* orthorhombic V4MoCr3 in Pmmm, No. 47: r2SCAN average V Bader charge 0.50 e, average Mo Bader charge -0.85 e, average Cr Bader charge -0.39 e
* tetragonal CoNiZn2 in P4/mmm, No. 123: r2SCAN lightness (L*) 78, redness (a*) 2, b* value 9, chroma C* 9
* PdCuAu2 in P4/mmm: r2SCAN average Bader volume of Pd 15.4 Å3, average Bader volume of Cu 11.3 Å3, average Bader volume of Au 17.6 Å3
* CdTeBr6 in C2/m: r2SCAN+rVV10 electron effective mass at 17° from the normal to the bc plane 1.0 m0, conduction-band effective mass at 17° from the c axis 1.2 m0, electron effective mass along b 3.6 m0
* orthorhombic SiH2S in Pmmn, No. 59: r2SCAN+rVV10 ΔHf -0.28 eV atom⁻¹
* Sm3Tl5 in Cmcm: r2SCAN density of states at the Fermi level 0.50 per eV per atom
* rhombohedral Ca4Ag2AuIn in R-3m, No. 166: r2SCAN (remark: metallic, and in good metals electrons carry most of the heat) B/G ratio 2.00, compressional wave velocity 3.62 km s⁻¹, shear-wave speed cs 1.98 km s⁻¹, mean acoustic wave velocity 2.21 km s⁻¹, Debye temperature θD 224 K, minimum lattice thermal conductivity 0.49 W m-1 K-1
* orthorhombic BaIr2B2 in Fddd, No. 70: r2SCAN ΔHf -0.61 eV atom⁻¹